Simulation summary

We ran r2SCAN on Cs$_2$LiInF$_6$ (P$\bar{3}$m1) and found that its lowest optical phonon at the zone centre (negative if imaginary) is 44.20 cm⁻¹, its mean electronic relative permittivity is 2.185, its long-wavelength refractive index (mean over directions) is 1.478 and its birefringence (extraordinary less ordinary index) is 0.010.